Calculated properties

According to DFT-r2SCAN, Nb2B (I4/m) has a ρ(300 K) for 8 nm × 8 nm wire (r2SCAN, SOC-corrected where applicable) of 32.5 micro-ohm cm, a r2SCAN Drude scattering time τ of electrons at room temperature, including any SOC correction of 9.5 fs, a ρph(77 K) from Ziman's formula (r2SCAN, with any SOC correction) of 3.04 micro-ohm cm, a plasma frequency ωp (r²SCAN, with any spin-orbit correction) of 4.22 eV, a r2SCAN phonon-limited temperature coefficient of resistivity α at room temperature with any correction for spin-orbit coupling of 0.398 % per K and a r2SCAN electrical resistivity anisotropy ratio (max/min, including any SOC correction) of 1.39.

At the DFT-r2SCAN level, Zr5Al2C3 (R-3m) shows a ρ(300 K) for 8 nm × 8 nm wire (r2SCAN, SOC-corrected where applicable) of 32.2 micro-ohm cm, a r2SCAN Drude scattering time τ of electrons at room temperature, including any SOC correction of 13.1 fs, a ρph(77 K) from Ziman's formula (r2SCAN, with any SOC correction) of 4.66 micro-ohm cm, a plasma frequency ωp (r²SCAN, with any spin-orbit correction) of 3.53 eV, a r2SCAN phonon-limited temperature coefficient of resistivity α at room temperature with any correction for spin-orbit coupling of 0.381 % per K and a maximum-to-minimum directional resistivity ratio of 7.52.

At the DFT-r2SCAN level, B2La3N4 (Immm) shows a ρ(300 K) for 8 nm × 8 nm wire (r2SCAN, SOC-corrected where applicable) of 64.8 micro-ohm cm, a r2SCAN Drude scattering time τ of electrons at room temperature, including any SOC correction of 25.5 fs, a ρph(77 K) from Ziman's formula (r2SCAN, with any SOC correction) of 3.51 micro-ohm cm, a plasma frequency ωp (r²SCAN, with any spin-orbit correction) of 2.46 eV, a temperature coefficient of the phonon-limited resistivity at room temperature of 0.432 % per K and a r2SCAN electrical resistivity anisotropy ratio (max/min, including any SOC correction) of 3.26.

According to DFT-r2SCAN, GeNi2Sc (Fm-3m) (spin-orbit: if heavy) has a ρ(300 K) for 8 nm × 8 nm wire (r2SCAN, SOC-corrected where applicable) of 109.2 micro-ohm cm.

At the DFT-r2SCAN level, theta-Al2Cu shows a ρ(300 K) for 8 nm × 8 nm wire (r2SCAN, SOC-corrected where applicable) of 13.6 micro-ohm cm, a r2SCAN Drude scattering time τ of electrons at room temperature, including any SOC correction of 11.5 fs, a ρph(77 K) from Ziman's formula (r2SCAN, with any SOC correction) of 0.68 micro-ohm cm, a plasma frequency ωp (r²SCAN, with any spin-orbit correction) of 8.71 eV, a r2SCAN phonon-limited temperature coefficient of resistivity α at room temperature with any correction for spin-orbit coupling of 0.382 % per K and a r2SCAN electrical resistivity anisotropy ratio (max/min, including any SOC correction) of 1.04.

According to DFT-r2SCAN, Ca2RuGa3 (P63/mmc) has a ρ(300 K) for 8 nm × 8 nm wire (r2SCAN, SOC-corrected where applicable) of 71.3 micro-ohm cm, an electron momentum relaxation time at room temperature (Drude model) of 7.81 fs, a ρph(77 K) from Ziman's formula (r2SCAN, with any SOC correction) of 10.31 micro-ohm cm, a Drude plasma frequency calculated with r2SCAN of 3.21 eV, a r2SCAN phonon-limited temperature coefficient of resistivity α at room temperature with any correction for spin-orbit coupling of 0.356 % per K and a r2SCAN electrical resistivity anisotropy ratio (max/min, including any SOC correction) of 1.23.

At the DFT-r2SCAN level, ZrGe2 (Cmcm) shows a ρ(300 K) for 8 nm × 8 nm wire (r2SCAN, SOC-corrected where applicable) of 41.1 micro-ohm cm, a r2SCAN Drude scattering time τ of electrons at room temperature, including any SOC correction of 14.3 fs, a ρph(77 K) from Ziman's formula (r2SCAN, with any SOC correction) of 3.52 micro-ohm cm, a plasma frequency ωp (r²SCAN, with any spin-orbit correction) of 3.57 eV, a r2SCAN phonon-limited temperature coefficient of resistivity α at room temperature with any correction for spin-orbit coupling of 0.371 % per K and a r2SCAN electrical resistivity anisotropy ratio (max/min, including any SOC correction) of 3.80.

At the DFT-r2SCAN level, GaNZr3 (Cmcm) shows a ρ(300 K) for 8 nm × 8 nm wire (r2SCAN, SOC-corrected where applicable) of 23.7 micro-ohm cm, a r2SCAN Drude scattering time τ of electrons at room temperature, including any SOC correction of 9.9 fs, a phonon-limited electrical resistivity at 77 K from the Ziman formula of 4.40 micro-ohm cm, a plasma frequency ωp (r²SCAN, with any spin-orbit correction) of 3.84 eV, a r2SCAN phonon-limited temperature coefficient of resistivity α at room temperature with any correction for spin-orbit coupling of 0.380 % per K and a r2SCAN electrical resistivity anisotropy ratio (max/min, including any SOC correction) of 5.23.

According to DFT-r2SCAN, CSiV3 (Cmcm) has a ρ(300 K) for 8 nm × 8 nm wire (r2SCAN, SOC-corrected where applicable) of 33.7 micro-ohm cm, a r2SCAN Drude scattering time τ of electrons at room temperature, including any SOC correction of 10.2 fs, a ρph(77 K) from Ziman's formula (r2SCAN, with any SOC correction) of 4.05 micro-ohm cm, a plasma frequency ωp (r²SCAN, with any spin-orbit correction) of 3.12 eV, a r2SCAN phonon-limited temperature coefficient of resistivity α at room temperature with any correction for spin-orbit coupling of 0.422 % per K and a maximum-to-minimum directional resistivity ratio of 2.90.

According to DFT-r2SCAN, Y3Se2S2 (C2/m) has a ρ(300 K) for 8 nm × 8 nm wire (r2SCAN, SOC-corrected where applicable) of 47.4 micro-ohm cm, a r2SCAN Drude scattering time τ of electrons at room temperature, including any SOC correction of 13.2 fs, a ρph(77 K) from Ziman's formula (r2SCAN, with any SOC correction) of 5.83 micro-ohm cm, a plasma frequency ωp (r²SCAN, with any spin-orbit correction) of 3.11 eV, a r2SCAN phonon-limited temperature coefficient of resistivity α at room temperature with any correction for spin-orbit coupling of 0.366 % per K and a maximum-to-minimum directional resistivity ratio of 2.07.

According to DFT-r2SCAN, alpha-C2SiTi3 has a ρ(300 K) for 8 nm × 8 nm wire (r2SCAN, SOC-corrected where applicable) of 32.6 micro-ohm cm, a r2SCAN Drude scattering time τ of electrons at room temperature, including any SOC correction of 14.2 fs, a ρph(77 K) from Ziman's formula (r2SCAN, with any SOC correction) of 1.69 micro-ohm cm, a plasma frequency ωp (r²SCAN, with any spin-orbit correction) of 4.28 eV, a r2SCAN phonon-limited temperature coefficient of resistivity α at room temperature with any correction for spin-orbit coupling of 0.440 % per K and a r2SCAN electrical resistivity anisotropy ratio (max/min, including any SOC correction) of 1.34.

At the DFT-r2SCAN level, YSc2O4 (Cmcm) shows a ρ(300 K) for 8 nm × 8 nm wire (r2SCAN, SOC-corrected where applicable) of 36.1 micro-ohm cm, a r2SCAN Drude scattering time τ of electrons at room temperature, including any SOC correction of 10.6 fs, a ρph(77 K) from Ziman's formula (r2SCAN, with any SOC correction) of 4.41 micro-ohm cm, a plasma frequency ωp (r²SCAN, with any spin-orbit correction) of 2.85 eV, a temperature coefficient of the phonon-limited resistivity at room temperature of 0.440 % per K and a r2SCAN electrical resistivity anisotropy ratio (max/min, including any SOC correction) of 7.23.

At the DFT-r2SCAN level, OSc (Pmmn) shows a ρ(300 K) for 8 nm × 8 nm wire (r2SCAN, SOC-corrected where applicable) of 48.7 micro-ohm cm, a r2SCAN Drude scattering time τ of electrons at room temperature, including any SOC correction of 22.5 fs, a ρph(77 K) from Ziman's formula (r2SCAN, with any SOC correction) of 2.90 micro-ohm cm, a plasma frequency ωp (r²SCAN, with any spin-orbit correction) of 2.30 eV, a r2SCAN phonon-limited temperature coefficient of resistivity α at room temperature with any correction for spin-orbit coupling of 0.442 % per K and a maximum-to-minimum directional resistivity ratio of 3.83.

According to DFT-r2SCAN, Er2LaSi4 (Immm) has a ρ(300 K) for 8 nm × 8 nm wire (r2SCAN, SOC-corrected where applicable) of 31.7 micro-ohm cm, a r2SCAN Drude scattering time τ of electrons at room temperature, including any SOC correction of 14.4 fs, a ρph(77 K) from Ziman's formula (r2SCAN, with any SOC correction) of 3.89 micro-ohm cm, a Drude plasma frequency calculated with r2SCAN of 3.30 eV, a r2SCAN phonon-limited temperature coefficient of resistivity α at room temperature with any correction for spin-orbit coupling of 0.390 % per K and a r2SCAN electrical resistivity anisotropy ratio (max/min, including any SOC correction) of 4.39.

According to DFT-r2SCAN, CaGaPd2 (P63/mmc) has a ρ(300 K) for 8 nm × 8 nm wire (r2SCAN, SOC-corrected where applicable) of 16.3 micro-ohm cm, a r2SCAN Drude scattering time τ of electrons at room temperature, including any SOC correction of 11.5 fs, a ρph(77 K) from Ziman's formula (r2SCAN, with any SOC correction) of 2.36 micro-ohm cm, a plasma frequency ωp (r²SCAN, with any spin-orbit correction) of 6.10 eV, a r2SCAN phonon-limited temperature coefficient of resistivity α at room temperature with any correction for spin-orbit coupling of 0.346 % per K and a maximum-to-minimum directional resistivity ratio of 2.46.

At the DFT-r2SCAN level, Zr4Ru (I4/m) shows a ρ(300 K) for 8 nm × 8 nm wire (r2SCAN, SOC-corrected where applicable) of 47.6 micro-ohm cm, a r2SCAN Drude scattering time τ of electrons at room temperature, including any SOC correction of 4.8 fs, a ρph(77 K) from Ziman's formula (r2SCAN, with any SOC correction) of 9.96 micro-ohm cm, a plasma frequency ωp (r²SCAN, with any spin-orbit correction) of 4.21 eV, a r2SCAN phonon-limited temperature coefficient of resistivity α at room temperature with any correction for spin-orbit coupling of 0.354 % per K and a maximum-to-minimum directional resistivity ratio of 1.85.

According to DFT-r2SCAN, Ti4MoN4 (I4/m) has a ρ(300 K) for 8 nm × 8 nm wire (r2SCAN, SOC-corrected where applicable) of 38.8 micro-ohm cm, a r2SCAN Drude scattering time τ of electrons at room temperature, including any SOC correction of 11.5 fs, a ρph(77 K) from Ziman's formula (r2SCAN, with any SOC correction) of 2.49 micro-ohm cm, a plasma frequency ωp (r²SCAN, with any spin-orbit correction) of 3.66 eV, a r2SCAN phonon-limited temperature coefficient of resistivity α at room temperature with any correction for spin-orbit coupling of 0.443 % per K and a maximum-to-minimum directional resistivity ratio of 2.73.

According to DFT-r2SCAN, B2C2La (P4/mbm) has a ρ(300 K) for 8 nm × 8 nm wire (r2SCAN, SOC-corrected where applicable) of 29.2 micro-ohm cm, a r2SCAN Drude scattering time τ of electrons at room temperature, including any SOC correction of 15.4 fs, a phonon-limited electrical resistivity at 77 K from the Ziman formula of 1.21 micro-ohm cm, a plasma frequency ωp (r²SCAN, with any spin-orbit correction) of 4.70 eV, a r2SCAN phonon-limited temperature coefficient of resistivity α at room temperature with any correction for spin-orbit coupling of 0.481 % per K and a r2SCAN electrical resistivity anisotropy ratio (max/min, including any SOC correction) of 2.14.

At the DFT-r2SCAN level, AlNZr2 (P63/mmc) shows a ρ(300 K) for 8 nm × 8 nm wire (r2SCAN, SOC-corrected where applicable) of 37.7 micro-ohm cm, a r2SCAN Drude scattering time τ of electrons at room temperature, including any SOC correction of 11.9 fs, a ρph(77 K) from Ziman's formula (r2SCAN, with any SOC correction) of 2.69 micro-ohm cm, a plasma frequency ωp (r²SCAN, with any spin-orbit correction) of 4.08 eV, a r2SCAN phonon-limited temperature coefficient of resistivity α at room temperature with any correction for spin-orbit coupling of 0.401 % per K and a maximum-to-minimum directional resistivity ratio of 1.34.

According to DFT-r2SCAN, C3Nb4Si (P63/mmc) has a ρ(300 K) for 8 nm × 8 nm wire (r2SCAN, SOC-corrected where applicable) of 44.4 micro-ohm cm, a r2SCAN Drude scattering time τ of electrons at room temperature, including any SOC correction of 5.5 fs, a ρph(77 K) from Ziman's formula (r2SCAN, with any SOC correction) of 5.64 micro-ohm cm, a plasma frequency ωp (r²SCAN, with any spin-orbit correction) of 4.19 eV, a r2SCAN phonon-limited temperature coefficient of resistivity α at room temperature with any correction for spin-orbit coupling of 0.415 % per K and a maximum-to-minimum directional resistivity ratio of 1.69.

According to DFT-r2SCAN, C4NbTi4 (I4/m) has a ρ(300 K) for 8 nm × 8 nm wire (r2SCAN, SOC-corrected where applicable) of 42.6 micro-ohm cm, a r2SCAN Drude scattering time τ of electrons at room temperature, including any SOC correction of 11.2 fs, a ρph(77 K) from Ziman's formula (r2SCAN, with any SOC correction) of 2.73 micro-ohm cm, a plasma frequency ωp (r²SCAN, with any spin-orbit correction) of 3.69 eV, a r2SCAN phonon-limited temperature coefficient of resistivity α at room temperature with any correction for spin-orbit coupling of 0.473 % per K and a maximum-to-minimum directional resistivity ratio of 1.58.

According to DFT-r2SCAN, C3Ga2V5 (R-3m) has a ρ(300 K) for 8 nm × 8 nm wire (r2SCAN, SOC-corrected where applicable) of 25.5 micro-ohm cm, an electron momentum relaxation time at room temperature (Drude model) of 17.2 fs, a ρph(77 K) from Ziman's formula (r2SCAN, with any SOC correction) of 1.48 micro-ohm cm, a Drude plasma frequency calculated with r2SCAN of 3.54 eV, a r2SCAN phonon-limited temperature coefficient of resistivity α at room temperature with any correction for spin-orbit coupling of 0.480 % per K and a r2SCAN electrical resistivity anisotropy ratio (max/min, including any SOC correction) of 6.33.

According to DFT-r2SCAN, CuNb2Si2 (P4/mbm) (spin-orbit: if heavy) has a ρ(300 K) for 8 nm × 8 nm wire (r2SCAN, SOC-corrected where applicable) of 69.9 micro-ohm cm.

At the DFT-r2SCAN level, N2OZr6 (Pnnm) shows a ρ(300 K) for 8 nm × 8 nm wire (r2SCAN, SOC-corrected where applicable) of 135.6 micro-ohm cm, a r2SCAN Drude scattering time τ of electrons at room temperature, including any SOC correction of 6.8 fs, a phonon-limited electrical resistivity at 77 K from the Ziman formula of 15.98 micro-ohm cm, a plasma frequency ωp (r²SCAN, with any spin-orbit correction) of 2.25 eV, a r2SCAN phonon-limited temperature coefficient of resistivity α at room temperature with any correction for spin-orbit coupling of 0.399 % per K and a r2SCAN electrical resistivity anisotropy ratio (max/min, including any SOC correction) of 2.04.